First-principles data

We ran HSE06-D3(BJ)//r2SCAN+rVV10 on an inhibitor layer of (3-aminopropyl)triethoxysilane (bound by APTES + H* → SiC7H18NO2* + C2H6O) on amorphous HfO$_{2}$ with 6.7×10¹⁴ OH/cm² (1.19 nm² supercell) (remark: r2SCAN+rVV10 missed its lab check on layers' densities and losses; one patch of a glass that a learned potential made) and found that its reaction energy per added molecule (from 0 to 0.8 per nm²) is -2.07 eV. When the reaction [C6H5O]* + MoO2Cl2 → Cl* + [C6H5O]MoO2Cl at a full inhibitor layer of phenol (bound by phenol + OH* → C6H5O* + H2O; 4.1 per nm²) on amorphous SiO$_{2}$ with 4.1×10¹⁴ OH/cm² (lateral cell area 1.45 nm², under 10 Pa of gas) is calculated with transition-state theory on rev-vdW-DF2//r2SCAN+rVV10 (remark: not checked against measurements; one patch of a glass that a learned potential made; the slab has a lower form; with estimated vibrations), the Arrhenius activation energy of the reaction from the adsorbed state (400 °C) is 2.18 eV, the log10 of the rate constant of the reaction from the adsorbed state in s⁻¹ (400 °C) is -4.0, the log10 of the reverse rate constant in s⁻¹ (400 °C) is 3.7 and the log10 of the reaction probability per collision (400 °C) is -18.6. When the reaction ZnEt2 → ZnEt* + Et* (ZnEt2 = diethylzinc) at a full inhibitor layer of aniline (bound by aniline → C6H6N* + ½ H2; 4.5 per nm²) on clean TiN(100) surface (lateral cell area 1.78 nm², under 10 Pa of gas) is calculated with transition-state theory on rev-vdW-DF2//r2SCAN+rVV10 (remark: not checked against measurements; with estimated vibrations), the log10 of the rate constant of the reaction from the adsorbed state in s⁻¹ (250 °C) is -6.8. We ran transition-state theory on optB88-vdW//r2SCAN+rVV10 on the reaction [C5H7O2]* + HfCp2Me2 → Me* + [C5H7O2]Hf(C5H5)2Me* (HfCp2Me2 = bis(cyclopentadienyl)dimethylhafnium) at a full inhibitor layer of acetylacetone (enol) (bound by Hacac → C5H7O2* + ½ H2; 2.5 per nm²) on Ru (0001), bare (lateral cell area 1.57 nm², under 10 Pa of gas) (remark: not checked against measurements; other bonds change too; with estimated vibrations) and found that its Arrhenius activation energy of the reaction from the adsorbed state (250 °C) is 0.76 eV, its log10 of the rate constant of the reaction from the adsorbed state in s⁻¹ (250 °C) is 3.3, its log10 of the reverse rate constant in s⁻¹ (250 °C) is -1.3 and its log10 of the reaction probability per collision (250 °C) is -5.0. We ran rev-vdW-DF2//r2SCAN+rVV10 on tris(methylcyclopentadienyl)yttrium adsorbed on bare W(110) (1.13 nm² cell) (remark: this method missed its lab check on desorption; crowded by its periodic images; the adsorbed molecule has a nearly broken bond) and found that its molecular adsorption energy (negative if bound) is -3.36 eV. We ran rev-vdW-DF2//r2SCAN+rVV10 on bis(ethylcyclopentadienyl)ruthenium adsorbed on a full inhibitor layer of butanethiol (bound by BuSH → C4H9S* + ½ H2; 5.9 per nm²), less one molecule per cell, on Cu (100), bare (1.01 nm² supercell) (remark: not checked against measurements; crowded by its periodic images; the reference layer relaxed to a lower form) and found that its molecular adsorption energy (negative if bound) is -0.64 eV.